crystal, symmetry, case, theory, nearest He–N separation [Å], distance from He to the nearest ideal N lattice site (vacant) [Å]
WN (tungsten mononitride), Pm-3m, "interstitial helium diffusion, at the highest saddle for diffusion in three dimensions, He next to 6 N, host N displaced off the lattice sites", DFT (r2SCAN), 2.14, 1.75